Compound & Space group & Case & Theory & Result \\
\hline
La$_{2}$HfO$_{5}$ & Cmcm, no. 63 & V$_{Hf}^{0}$, 48-atom cell, from the pure elements & SevenNet-l3i5 (machine-learned potential) & formation energy 16.20 eV \\
Au$_{2}$GeSb & R$\bar{3}$m, no. 166 & V$_{Au}^{0}$, 28-atom cell & DFT-r2SCAN & density of states within about 0.4 eV of the Fermi level 0.427 states/eV per atom \\
RhNiP & P$\bar{6}$2m, no. 189 & (10$\bar{1}$0) surface, 5.1 Å film & DFT-PBEsol & density of states within about 0.2 eV of the Fermi level 0.748 states/eV per atom \\
Zr$_{2}$Ge & I4/mmm, no. 139 & (100) surface, 3.9 Å film & optPBE-vdW & work function 3.82 eV \\
Zn2SeMoO7 & P21 & As substituting for O (site 6 of 7), 1 in 28 & DFT-PBEsol & substitution energy 5.42 eV \\
D03 Fe$_{3}$Ge & - & Au$_{Fe}$ (next to 8 Fe), 1 in 24 & DFT-PBEsol & density of states within about 0.4 eV of the Fermi level 0.862 states/eV per atom; spin polarisation near the Fermi level -4.57 %; net spin moment of the cell 39.09 μB; largest spin moment on one atom 2.576 μB \\
HfTa$_{2}$MoC$_{3}$ & R3m, no. 160 & - & DFT-PBEsol & density of states within about 0.2 eV of the Fermi level 0.224 states/eV per atom; shear modulus (Hill average) 155.1 GPa; Young's modulus (Hill average) 394.1 GPa; elastic constant C11 503.9 GPa; elastic constant C12 174.9 GPa; elastic constant C13 170.2 GPa \\
B5N4P & I-4 & (100) surface, 9.0 Å film & DFT-HSE06 & calculated smallest direct gap 2.644 eV \\